Q: What does PBEsol give for a neutral C-on-S antisite in Y₄CNS₂ [P3̄m1] (32-atom cell, from the pure elements) (remark: doubtful)?
A: The defect formation energy is 5.31 eV.

Q: What does r2SCAN give for the neutral Mo vacancy (site 1 of 2) in TiMo₂Se₆ [P3m1] (36-atom cell, from the pure elements) (remark: doubtful: it includes the strain energy of another functional's geometry)?
A: The defect formation energy is 5.48 eV.

Q: What does GAM give for the neutral Cu vacancy (10-fold site) in LaNiCu₂ [R3m] (32-atom cell, from the pure elements) (remark: doubtful: it includes the strain energy of another functional's geometry)?
A: The defect formation energy is 0.61 eV.

Task: estimate the r2SCAN result for a neutral Pd-on-La antisite in La₂RuPd [Fm3̄m] (32-atom cell, from the pure elements).
Answer: defect formation energy 1.91 eV

Task: estimate the rVV10 result for the neutral F vacancy in BiSF [Pnma] (24-atom cell, from the pure elements).
Answer: defect formation energy 4.26 eV

Task: estimate the r2SCAN result for the neutral Bi vacancy in Li₄SrBi₂ [R3̄m] (49-atom cell, from the pure elements) (remark: doubtful).
Answer: defect formation energy 3.68 eV

Task: estimate the r2SCAN+D3(BJ) result for the neutral Sn vacancy (4-fold site) in Nb₄Pt₅Sn₅ [I4̄] (28-atom cell, from the pure elements) (remark: doubtful: it includes the strain energy of another functional's geometry).
Answer: defect formation energy 4.97 eV

Task: estimate the PBEsol result for the neutral Au vacancy (site 1 of 4) in Pt₂PdAu₉ [P4/mmm] (24-atom cell, from the pure elements).
Answer: defect formation energy 1.11 eV

Q: What does r2SCAN+rVV10 give for the neutral Ga vacancy (site 2 of 3) in Sr₂Rh₃PtGa₄ [P4̄m2] (30-atom cell, from the pure elements)?
A: The defect formation energy is 2.19 eV.

Q: What does r2SCAN give for a neutral Bi-on-Ca antisite in Ca₂GaBi₄ [I4/mmm] (28-atom cell, from the pure elements)?
A: The defect formation energy is 2.88 eV.

Task: estimate the optB86b-vdW result for the neutral Sr vacancy (site 2 of 2) in Sr₃NbAl₂O₉ [P3̄m1] (45-atom cell, from the pure elements) (remark: doubtful: it includes the strain energy of another functional's geometry).
Answer: defect formation energy 9.08 eV

Task: estimate the r2SCAN+SOC result for a neutral Al vacancy (site 2 of 3) in Hf2CoAl8 [P4/mmm] (33-atom cell, from the pure elements) (remark: doubtful: it includes the strain energy of another functional's geometry).
Answer: defect formation energy 1.56 eV

Q: What does r2SCAN+SOC give for the neutral Zr vacancy in K₂ZrTaO₆ [Fm3̄m] (40-atom cell, from the pure elements) (remark: doubtful: it includes the strain energy of another functional's geometry)?
A: The defect formation energy is 19.39 eV.

Task: estimate the PBEsol result for a neutral N interstitial in SrMg2Zn2 [I4/mmm] (25-atom cell, from the pure elements).
Answer: defect formation energy -0.78 eV

Task: estimate the PBEsol result for a neutral Se vacancy (site 1 of 3) in Zn7Se6Te [Imm2] (28-atom cell, from the pure elements).
Answer: defect formation energy 3.46 eV

Q: What does SevenNet-0 (machine-learned potential) give for the neutral As vacancy (next to 3 Al and 1 In) in ordered In₀.₂₅Al₀.₇₅As [I2₁2₁2₁] (32-atom cell, from the pure elements)?
A: The defect formation energy is 2.61 eV.

Task: estimate the r2SCAN+D3(BJ)-ATM result for a neutral interstitial H atom in Ca₃Ga₅ [P2₁/m] (32-atom cell, Ga-rich).
Answer: defect formation energy -0.20 eV

Q: What does r2SCAN give for a neutral Cu-on-Rh antisite (next to 1 Cu, 8 Hf and 5 Rh) in Hf5Rh4Cu [P4/mmm] (40-atom cell, from the pure elements)?
A: The defect formation energy is 1.46 eV.

Q: What does HSE06 give for the neutral P vacancy in SrLaPSe [R3m] (28-atom cell, from the pure elements) (remark: doubtful: it includes the strain energy of another functional's geometry)?
A: The defect formation energy is 3.79 eV.

Q: What does WC give for a neutral Zr-on-Sn antisite (site 1 of 4) in ZrMn₆AlSn₅ [P6̄m2] (39-atom cell, from the pure elements) (remark: doubtful: it includes the strain energy of another functional's geometry)?
A: The defect formation energy is -0.24 eV.

Q: What does r2SCAN give for a neutral Fe-on-Mg antisite in MgLa₂FeO₆ [R3̄] (40-atom cell, from the pure elements) (remark: doubtful)?
A: The defect formation energy is 1.62 eV.

Q: What does r2SCAN+SOC give for the neutral Se vacancy in Pb₃S₂Se [P4/mmm] (24-atom cell, from the pure elements) (remark: doubtful: it includes the strain energy of another functional's geometry)?
A: The defect formation energy is 1.80 eV.

Task: estimate the HSE06 result for a neutral B interstitial in BaRh6Ge4 [P-6m2] (33-atom cell, from the pure elements) (remark: doubtful: it includes the strain energy of another functional's geometry).
Answer: defect formation energy 0.64 eV

Task: estimate the r2SCAN result for the neutral Se vacancy in PtSeTe [P2₁/m] (24-atom cell, from the pure elements) (remark: doubtful: it includes the strain energy of another functional's geometry).
Answer: defect formation energy 1.52 eV

Q: What does SevenNet-0 (machine-learned potential) give for a neutral Al-on-Cr antisite in Mn₂Cr₃AlSe₈ [R3̄m] (28-atom cell, from the pure elements)?
A: The defect formation energy is -0.62 eV.

Q: What does r2SCAN+D3(BJ) give for the neutral S vacancy (next to 1 Hf and 2 V) in Hf₃VS₂Se₆ [Cm] (36-atom cell, from the pure elements)?
A: The defect formation energy is 1.50 eV.

Q: What does r2SCAN give for the neutral Sn vacancy in Nb₅GaSn₂ [C2/c] (32-atom cell, from the pure elements)?
A: The defect formation energy is 3.37 eV.

Task: estimate the PBEsol result for the neutral As vacancy (site 2 of 4) in InAl₅P₂As₄ [Pm] (24-atom cell, from the pure elements).
Answer: defect formation energy 2.50 eV

Q: What does LDA give for the neutral S vacancy (3-fold site) in Cs₂CaCd₂S₄ [C2/m] (36-atom cell, from the pure elements) (remark: doubtful: it includes the strain energy of another functional's geometry)?
A: The defect formation energy is 2.60 eV.

Q: What does SCAN+rVV10 give for the neutral Cd vacancy in NaCdSb [P4/nmm] (24-atom cell, from the pure elements) (remark: doubtful)?
A: The defect formation energy is 0.81 eV.

Q: What does PET-OMat-S (machine-learned potential) give for a neutral Ni-on-Mn antisite in Mn₂FePt₂Ni₇ [Cmmm] (24-atom cell, from the pure elements)?
A: The defect formation energy is 0.76 eV.

Task: estimate the HSE06 result for a neutral Te vacancy in SrAl2Te4 [I422] (28-atom cell, from the pure elements) (remark: doubtful: it includes the strain energy of another functional's geometry).
Answer: defect formation energy 2.71 eV